Calculated properties

DFT (PBEsol) predicts that Ti3W3Al2C4 in P3m1 has a D(E) averaged from about 0.4 eV below to about 0.4 eV above EF of 0.452 states/eV per atom.